Computed values

SrAgPb in P-62m by PET-MAD-S 1.6 (machine-learned potential) (remark: doubtful: it relaxed to a cell whose proportions differ from the given one's by over 8%) → elastic stiffness constant C<sub>44</sub> 20.27 GPa, Voigt-Reuss-Hill Poisson ratio ν<sub>VRH</sub> 0.339, v<sub>L</sub> (polycrystal) 2.638 km/s, S-wave velocity of the polycrystalline material 1.304 km/s, Debye temperature derived from elastic moduli 142.4 K
PbZnTe2 in R3m by HSE06+D3 → volume per atom 35.1 Å3/atom
Tl2NaSbO4 in I-4 by GAM → m<sub>h</sub>* (harmonic average over directions) 1.920 mₑ
Ni7Al in Fm-3m by DFT (LDA) → DOS near E<sub>F</sub> (about ±0.2 eV) 1.423 states/eV per atom, spin polarization around the Fermi energy -53.92 %, largest atomic spin magnetic moment 0.391 μB
orthorhombic ordered Ga<sub>0.5</sub>In<sub>0.5</sub>P<sub>0.5</sub>As<sub>0.5</sub> in #46 by DFT-PBEsol → relative energy vs. Pmm2 ordering 6.188 meV atom⁻¹
Hg2Sn2STe3 in Pmmm by PET-OMAD-S (machine-learned potential) → B<sub>0</sub> 51 GPa
orthorhombic Pd<sub>3</sub>Pt<sub>3</sub>Zn<sub>2</sub> in #47 by hybrid DFT (HSE06) → computed E<sub>gap</sub> 0.00 eV
monoclinic AlGa<sub>2</sub>Mn<sub>6</sub> in #12 by DFT (r2SCAN) → formation energy per atom -0.10 eV per atom
monoclinic BeTe<sub>2</sub>Zn in #8 by HSEsol → computed E<sub>gap</sub> 2.43 eV
TcPdO4 in P21/c by DFT-PBEsol (remark: doubtful: a missing or small moment may come from starting with too little spin, or none) → DOS near E<sub>F</sub> (about ±0.4 eV) 0.537 states/eV per atom
tetragonal Ge<sub>2</sub>NbNi<sub>2</sub> in #139 by RPA@r2SCAN → formation energy per atom -0.26 eV per atom
delafossite AgAlO2 in R-3m, +1.5% uniaxial strain along [11-20] by DFT-PBEsol → computed minimum direct energy gap 2.813 eV
tetragonal AlCr<sub>2</sub>Mn<sub>3</sub> in #123 by rMS-RPBEl → formation energy per atom -0.05 eV per atom
tetragonal Fe<sub>2</sub>SiZn in #123, uniaxially strained by +3% along [001] by DFT (LDA) → DOS near E<sub>F</sub> (about ±0.2 eV) 0.973 states/eV per atom, mean magnitude of the group velocity on the Fermi surface 2.712 10⁵ m/s, spin polarization around the Fermi energy -60.58 %, largest atomic spin magnetic moment 0.667 μB, MCA energy (positive for easy-axis anisotropy) 0.032 meV atom⁻¹, magnetocrystalline anisotropy constant K (K > 0 for an easy axis) 0.459 MJ/m³
FeSi-type SbZr by hybrid DFT (HSE06) → DOS near E<sub>F</sub> (about ±0.2 eV) 0.329 states/eV per atom, Hill shear modulus 67.54 GPa, E<sub>Hill</sub> 169.6 GPa, elastic stiffness constant C<sub>11</sub> 230.4 GPa, elastic stiffness constant C<sub>12</sub> 58.25 GPa, elastic stiffness constant C<sub>44</sub> 57.41 GPa
tetragonal CuHfPd in #107, ε<sub>biax</sub> = -0.5% in the (110) plane by SevenNet-l3i5 (machine-learned potential) → volume per atom 15.9 Å3/atom
cubic BaCsH<sub>3</sub> in #221 by LAK → m<sub>h</sub>* (harmonic average over directions) 0.784 mₑ
trigonal Mn<sub>3</sub>STe<sub>2</sub> in #156 by MACE-MPA-0 (machine-learned potential) → B<sub>0</sub> 36 GPa
cubic Mo<sub>3</sub>Ta in #225 by SCAN → DOS near E<sub>F</sub> (about ±0.2 eV) 0.469 states/eV per atom, mean magnitude of the group velocity on the Fermi surface 7.574 10⁵ m/s
monoclinic Cr<sub>5</sub>RbS<sub>8</sub> in #12, ε<sub>biax</sub> = +1.5% in the (001) plane by AM05 → largest atomic spin magnetic moment 3.095 μB
trigonal PdRu in #164 by DFT (LDA) → computed E<sub>gap</sub> 0.00 eV
orthorhombic LaO<sub>4</sub>Ta in #61, ε<sub>biax</sub> = -1.2% in the (001) plane by hybrid DFT (HSE06) → computed E<sub>gap</sub> 4.17 eV
orthorhombic C<sub>2</sub>Nb<sub>3</sub> in #63 by DFT-PBEsol → ρ<sub>calc</sub> 8.148 g cm⁻³, average nearest-neighbor distance 2.167 angstrom, a-axis lattice constant 3.127 angstrom, lattice parameter b 10.14 angstrom, lattice parameter c 7.783 angstrom, avg. NN distance at the Nb site (4 neighbors) 2.255 angstrom
Cu2HgSnS2Se2 in P1, at 1 GPa by DFT (r2SCAN) → power reflection coefficient at 589 nm 29.47 %, refractive index n (λ = 589 nm) 3.003, Im(ñ) at 589 nm 1.002, refractive index n (λ = 193 nm) 2.083, Im(ñ) at 193 nm 1.632
trigonal Ba<sub>3</sub>CrO<sub>9</sub>Ta<sub>2</sub> in #164, uniaxially strained by +2% along [0001] by r2SCAN+rVV10 → net magnetic moment μ 0.13 μ_B/atom
monoclinic Hf<sub>2</sub>S<sub>2</sub>Se<sub>4</sub>Ta in #8 by r2SCAN+D3(BJ) → volume per atom 23.1 Å3/atom
cubic Mn<sub>3</sub>Si in #223, under an applied pressure of 6 GPa by OFR2 → net magnetic moment μ 0.51 μ_B/atom
tetragonal Au<sub>3</sub>Ga<sub>4</sub>Sr<sub>2</sub>Zn in #115 by hybrid DFT (HSE06) → formation energy per atom -0.54 eV per atom
trigonal AgF<sub>3</sub>Li<sub>2</sub> in #164, under an applied pressure of 6 GPa by hybrid DFT (HSE06) → volume per atom 9.5 Å3/atom
monoclinic C<sub>4</sub>H<sub>7</sub>BrINS<sub>2</sub> in #9, under an applied pressure of 3 GPa by DSH → computed E<sub>gap</sub> 4.31 eV
tetragonal Al<sub>2</sub>Co<sub>3</sub>Ga in #123 by SCAN → DOS near E<sub>F</sub> (about ±0.4 eV) 0.494 states/eV per atom
Ni2PdCuIn2 in P-6m2 by DFT-PBEsol → volume per atom 14.7 Å3/atom